Calculated properties

compound & symmetry & system & method & result \\
\hline
IrRhZnAl & F-43m & (110) surface, 4.2 Å film & HSE06 hybrid DFT & mean density of states in a window of roughly ±0.2 eV centred on E_F 0.381 states/eV per atom \\
vanadium dioxide & I4/m, tetragonal & (100) slab, 15.0 Å film & DFT (PBEsol) & mean density of states in a window of roughly ±0.2 eV centred on E_F 0.412 states/eV per atom; spin polarisation in the vicinity of the Fermi level 98.05 %; largest local spin magnetic moment μ_spin 0.994 μ_B \\